Computed values

Q: What does r2SCAN give for Te on O's site in bixbyite In2O3 in Ia-3 (charge 0)?
A: The Bader effective charge of an individual In atom at a distance of 2.5 Å from the defect center is 1.69 e, the average partial charge from Bader analysis of 2 indium atoms 2.6 Å away from the defect center is 1.77 e, the Bader effective charge of an individual O atom at a distance of 2.7 Å from the defect center is -1.28 e, the Bader effective charge of an individual In atom at a distance of 2.7 Å from the defect center is 1.72 e, the Bader effective charge of an individual O atom at a distance of 3.0 Å from the defect center is -1.29 e and the Bader effective charge of an individual O atom at a distance of 3.1 Å from the defect center is -1.28 e.

Q: What does HSE06 ΔSCF on r2SCAN+rVV10 geometries give for a C atom (in C3H6O2; bonded to 3 H and C) of reacted EtCOOH (turned into C4H9O2 (with CH3 from the slab, on Si)) on CH3-functionalized a-SiO2 with 4.1 Si-CH3 sites per nm² (surface concentration Γ = 0.69 nm⁻²) (remark: its lab check passed, but had no case like this; one small patch, and a learned potential made the glass; other products may be lower)?
A: The C 1s core-electron binding energy (CEBE) from the adsorbate-free substrate's vacuum level on a scale anchored to one measured line is 289.82 eV.

Q: What does r2SCAN ΔSCF on r2SCAN+rVV10 geometries give for a Cl atom (bonded to Si of the surface; Cl-surface Si 2.02 Å; one of 3 alike) of the adsorbed product of the step HfCl3* → HfCl2* + Cl* (earlier: HfCl4 dissociates at its bond to Cl) on clean β-Si3N4(0001) slab (surface concentration Γ = 0.67 nm⁻²) (remark: not checked against measurements; the surface is metastable, as it has a lower form; the product may have lower forms)?
A: The Cl 2p3/2 BE shift (reference: Cl attached to Hf in HfCl4 vapor) is -1.59 eV, the initial-state term of ΔEB(Cl 2p3/2) relative to Cl attached to Hf in HfCl4 gas is -0.67 eV and the Cl 2p3/2 BE shift due to final-state effects, referenced to Cl bound to Hf in HfCl4 vapor is -0.92 eV.

Q: What does r2SCAN+rVV10 give for P adsorbed on free-standing single-layer 2H-MoTe2 (remark: such values missed their lab check)?
A: The (2+/+) CTL above the VBM is -0.42 eV, the (2+/+) CTL below the CBM is 1.59 eV, the ε(+2/+1) − E_vac is -5.50 eV, the (+/0) CTL above the VBM is 0.00 eV, the (+/0) CTL below the CBM is 1.18 eV and the ε(+1/0) − E_vac is -5.08 eV.

Q: What does LAK + Landauer transport give for the Zn-doped Σ17(530)[001] symmetric tilt grain boundary in bcc Mo (replacing Mo, 1.15 solute atoms per nm²) (remark: the same calculation in r2SCAN missed its lab check on pure metals' clean boundaries; may not be converged)?
A: The RA_doped − RA_clean is -0.046 fΩ m², the specific resistance is 0.890 fΩ m², the R̄ is 50.7 % and the Landauer conductance per unit cross-sectional area is 0.5692 ×10¹⁵ S/m².

Task: estimate the PBEsol (partly with r2SCAN force constants) + T-matrix and Boltzmann transport result for Ni on the Si site (Ni_{Si}) in 4H-silicon carbide in P63mc, no. 186 (4H phase, 1×10²⁰ defects/cm³ on Si h sites, -1 charge state, spin moment 3 μB each, excluding scattering by free carriers) (remark: the same calculation in r2SCAN missed its lab check on dopants that give free carriers; the defect's scattering is probably a little low; leaves out scattering by the defect's spin or reorientation; from a small supercell, whose images affect the defect strongly).
Answer: mean phonon scattering rate at 2 THz due solely to defect-induced IFC changes 0.062 ns⁻¹, mean phonon scattering rate at 3 THz due solely to defect-induced IFC changes 0.33 ns⁻¹, mean phonon scattering rate at 4 THz due solely to defect-induced IFC changes 1.1 ns⁻¹, mean phonon scattering rate at 6 THz due solely to defect-induced IFC changes 11 ns⁻¹, mean phonon scattering rate at 8 THz due solely to defect-induced IFC changes 96 ns⁻¹ and mean phonon scattering rate at 12 THz due solely to defect-induced IFC changes 76 ns⁻¹

Task: estimate the ωB97M-V//ωB97X-D3(BJ) result for the gas-phase dissociative ionization e⁻ + Ru(CO)2(CNMe) → Ru(CO)(CNMe)⁺ + CO + 2 e⁻ (CNMe: methyl isocyanide) (remark: not checked against measurements; unsure, as CCSD(T) disagrees).
Answer: thermochemical threshold Eth(0 K) 7.87 eV

Task: estimate the r2SCAN+rVV10 result for Pca2₁ HfO2 with Y on 6.25% and Ta on 6.25% of the cation sites (σ = 0, Hf28Y2Ta2O64 SQS (one configuration), homogeneous P reversal through Pbcm, O anions traversing the metal planes) (remark: this method missed its lab check; real films switch at far lower fields).
Answer: intrinsic coercive field from the maximum slope of the switching path, forward 17.5 MV/cm and intrinsic coercive field from the maximum slope of the switching path, backward 17.5 MV/cm

Task: estimate the HSE06 on r2SCAN geometries result for an extra Ba atom in organosilicate low-k glass (SiCOH) with one methyl group bonded to each Si (charge state +1, EF at midgap, averaged over the lowest-energy site of each cell) (remark: not checked against measurements; the glass is a bond-switching model).
Answer: solution energy relative to an isolated Ba atom -1.87 eV

Task: estimate the PBE0-D3(BJ) result for gaseous Al(CH3CH(CH2)CH3)Br2.
Answer: permanent dipole moment 2.40 D, highest occupied molecular orbital energy -8.05 eV, calculated HOMO-LUMO gap 7.01 eV, zero-point energy, E_ZPE 324.7 kJ/mol and S⦵ at 298 K 442 J/(mol K)

Q: What does a collision-limit estimate on r2SCAN-D4//PBE0-D3(BJ) give for the gas-phase reaction NiCl2(NHMe2) → NiCl2 + HNMe2 (remark: not checked against measurements)?
A: The upper-bound log10 k(p→∞) at 200 °C, with k in s⁻¹ is 2.0, the upper-bound log10 k(p→∞) at 300 °C, with k in s⁻¹ is 4.7 and the upper-bound log10 k(p→∞) at 400 °C, with k in s⁻¹ is 6.5.

Q: What does r2SCAN ΔSCF give for a Zn atom (neighbours O at 1.92, 1.96 and 1.97 Å; H at 1.78 Å; nearest metal Ga at 2.97 Å; 1.78 Å from the defect) at an O vacancy holding one H (charge +1; as H on metal; the missing O was bonded to 2 In and 2 Zn; nearest metals Zn at 2.0 Å, Zn at 2.0 Å, In at 2.1 Å, Zn at 3.2 Å and Ga at 3.3 Å) in a-InGaZnO4 (cooling rate 270 K/ps) (remark: not checked against measurements; a learned potential made the glass; includes a lasting rearrangement of the glass; without the cell's charged background, about 0.2 eV higher per unit of positive charge)?
A: The Zn 2p core-level binding energy shift relative to the Zn average in the defect-free film is -0.08 eV.

Q: What does B2GP-PLYP-D3(BJ)//ωB97X-D3(BJ) give for the gas-phase dissociation BCl(NMe2)2 → B(NMe2)2 + Cl (remark: not checked against measurements)?
A: The BDE(0 K) is 5.16 eV.

Q: What does B3LYP-D4/C-PCM give for the first intermediate in the aqueous cleavage of the Ge-Si bond of Ge(SiH3)(OH)2-SiH3 (a cluster model of SiGe) by F⁻ (2 further explicit waters, etchant at 1 mol/L, associative path; at this point: adduct)?
A: The Ge(central)–Si(leaving) bond length is 2.390 Å, the new-bond length d(Ge–F) is 2.277 Å and the new bond–leaving group bond angle is 80 deg.

Q: What does r2SCAN give for an O atom (bonded to 1 In and 3 Zn; 3.89 Å from the defect) at an O vacancy holding one H (charge +1; as H on metal; the missing O was bonded to 2 In and 1 Ga; nearest metals Ga at 1.8 Å, In at 2.2 Å, In at 2.4 Å, Ga at 3.4 Å and Zn at 3.5 Å) in amorphous 3:1:2 indium-gallium-zinc oxide (remark: such values missed their lab check; a learned potential made the glass; the sign means little, as η is near 1)?
A: The ¹⁷O NMR quadrupolar coupling parameter C_Q is 2.77 MHz and the electric field gradient asymmetry parameter is 0.91.

Task: estimate the HSE06 result for As on the O site (As_{O}) in β-gallium oxide (O site surrounded by 3 Ga atoms averaging 1.87 Å away, m_tot(q = +1) = 0 μB, m_tot(q = 0) = 1 μB, q = 0 not in its ground-state configuration) (remark: one charge is never the lowest (negative U); the host also self-traps holes; such values missed their lab check).
Answer: spectral width of the emission at T = 0 K (h⁺ capture, initial q = 0) 0.53 eV

Task: estimate the r2SCAN+rVV10 result for zinc- and hafnium-codoped wurtzite GaN, with 16.7% and 16.7% of cation sites occupied, respectively ((0001) film, +2% epitaxial strain, one Ga32Zn8Hf8N48 SQS supercell, single-domain state) (remark: this method missed its lab check).
Answer: piezoelectric modulus d33,f of a laterally clamped film along the surface normal 9.63 pm/V

Q: What does PW6B95-D3(BJ)//ωB97X-D3(BJ) give for the SiCl3(CH2CH2CH3)···Si(OSiH3)3 reactant complex on the gas-phase pathway to SiCl2(CH2CH2CH3) + SiCl(OSiH3)3 (doublet; second reactant: a molecular model of an E′ centre, which is a threefold Si with an unpaired electron; surface modeled: silica) (remark: not checked against measurements)?
A: The enthalpy minus the summed enthalpies of the isolated reactants, all at 298 K is -31.7 kJ/mol.

Q: What does PBEsol give for P-for-Si substitution at the Σ5 (310)[001] STGB of fluorite NiSi2 (0.92 nm² per solute atom) (remark: not checked against measurements)?
A: The minimum segregation energy over all sites, relative to a substitutional site in bulk NiSi2 (negative if bound) is -0.75 eV.

Q: What does CCSD(T)//PBE0-D3(BJ) give for the gas-phase reaction GeCl3(NHtBu) → GeCl3(NH2) + Me2C=CH2 (remark: not checked against measurements)?
A: The enthalpy of activation at 298 K (one step) is 273.0 kJ/mol.

Task: estimate the HISS + transition-state theory with a kT/h prefactor result for host O atom near the interface of a-Al2O3 on a-InGaZnO4 (1.6 Å into the amorphous InGaZnO4 from interface 2, total charge +1, reaction: O-H → H on another O, sought towards the channel's middle) (remark: one path at one site in one model; an end point may not be fully relaxed; may include a change elsewhere in the stack; the products have a lower arrangement; not checked against measurements).
Answer: log10 of the ZPE-corrected reverse rate constant in s⁻¹ at 125 °C 7.9 and log10 of the ZPE-corrected reverse rate constant in s⁻¹ at 400 °C 10.2

Task: estimate the scalar-relativistic MP2 result for an isolated pair of neutral B and Sn atoms (lowest electronic state found, relative to the separate atoms) (remark: not checked against measurements).
Answer: E_int at R = 0.9 Å 71.74 eV, E_int at R = 1 Å 46.37 eV, E_int at R = 1.1 Å 30.28 eV, E_int at R = 1.2 Å 19.59 eV, E_int at R = 1.3 Å 12.35 eV and E_int at R = 1.4 Å 7.208 eV

Q: What does HSE06 give for interstitial O (O_{i}) in α-alumina (charge +1, spin 1/2, about C1 symmetry, nucleus: O with 1 O at 1.33 Å and 1 Al at 1.76 Å, part of the defect and with the most spin)?
A: The ¹⁷O principal hyperfine coupling constant (smallest in magnitude) is 62.4 MHz, the principal component of A(¹⁷O) with the second-largest magnitude is 64.5 MHz, the largest-magnitude principal value of the ¹⁷O hyperfine tensor is -251 MHz and the core contribution to the ¹⁷O Fermi contact term is 88.0 MHz.

Task: estimate the CCSD(T)//ωB97X-D3(BJ) result for the electron-impact fragmentation of ReO(NH2) gas into the positive ion ReO⁺ and the negative ion NH2⁻ (remark: not checked against measurements; some of this molecule's thresholds have a large triples correction; a ground state's spin is unsure).
Answer: thermochemical threshold Eth(0 K) 11.86 eV

Q: What does HISS + one-dimensional multiphonon theory with HSE06 coupling give for the H-O pair (H_{i}–O_{i}) in c-silicon (total magnetic moment 0 μB for q = +1 and 1 μB for q = 0) (remark: one charge is never the lowest (negative U); from an extrapolated curve; other routes probably dominate; near or past the s-wave limit, so it only shows fast capture; such values missed their lab check badly, and real capture can be far faster)?
A: The direct MPE electron capture cross section at 300 K (initial charge +1) is 1.4e-13 cm².

Task: estimate the RPBE//r2SCAN+rVV10 result for the reaction Y(CH3)3* → Y vacancy + Y(CH3)3(g) at a top Y atom (originally bonded to 8 F) on YF3(010) slab (A = 1.66 nm² per surface cell) (remark: not checked against measurements).
Answer: etch product desorption energy 1.36 eV

Task: estimate the r2SCAN result for a Ga atom (bonded to 5 O; 3.62 Å from the defect) at interstitial H (charge -1; as a hydroxyl; nearest metals In at 2.6 Å, In at 2.6 Å, Zn at 2.7 Å, In at 2.8 Å and In at 2.8 Å) in amorphous 4:1:1 indium-gallium-zinc oxide (remark: such values missed their lab check; a learned potential made the glass; metals trap two of the electrons, and in HSE06 such forms are almost never as stable as charge +1).
Answer: gallium-71 quadrupolar coupling C_Q -13.7 MHz and electric field gradient asymmetry parameter 0.43

Task: estimate the rev-vdW-DF2 result for SiH3N(CH3)2 on Ni/Si-terminated NiSi(111) with 2.6 preadsorbed Si atoms per nm² (lateral cell area: 1.16 nm²) (remark: this method missed its lab check on clean surfaces).
Answer: adsorption energy ΔE_ads (exothermic negative) -0.90 eV

Q: What does HSE06 at r2SCAN's lattice give for the F-H pair (F_{i}–H_{i}) in monoclinic zirconia in P21/c, no. 14 (charge 0, C1 symmetry, local vibrational mode: the highest of 2, mainly a stretch of O-H) (remark: the structure may be metastable in r2SCAN)?
A: The vibrational frequency in the harmonic approximation is 3670 cm⁻¹.

Q: What does B2GP-PLYP-D3(BJ)//ωB97X-D3(BJ) give for the gas-phase dissociative ionization e⁻ + PtMe → Pt⁺ + CH3 + 2 e⁻ (remark: not checked against measurements)?
A: The thermochemical threshold Eth(0 K) is 11.90 eV.

Task: estimate the ωB97M-V//ωB97X-D3(BJ) result for the gas-phase dissociation SiH2(OMe)⁺ → SiH2⁺ + OCH3 (remark: not checked against measurements).
Answer: dissociation energy (T = 0 K) 5.71 eV

Q: What does transition-state theory on optB88-vdW//r2SCAN+rVV10 give for the reaction [C2F3O2]* + HfCp(NMe2)3 → NMe2* + [C2F3O2]Hf(C5H5)(NMe2)2* (HfCp(NMe2)3 = (cyclopentadienyl)tris(dimethylamido)hafnium) at a full inhibitor layer of CF3COOH (bound by CF3COOH + OH* → C2O2F3* + H2O; 4.2 per nm²) on amorphous HfO2 film surface with an areal OH density of 6.7/nm² (1.19 nm² supercell, gas pressure 10 Pa) (remark: not checked against measurements; an unconfirmed saddle; one patch of a glass that a learned potential made; with estimated vibrations)?
A: The Arrhenius activation energy of the reaction from the adsorbed state at 250 °C is 1.34 eV, the log10(k/s⁻¹) from the adsorbed state at 250 °C is -2.3, the log10 of the rate constant of the reverse reaction in s⁻¹ at 250 °C is 3.9 and the log₁₀ of the forward reaction rate per surface site (s⁻¹) at 250 °C, back reaction ignored is -8.9.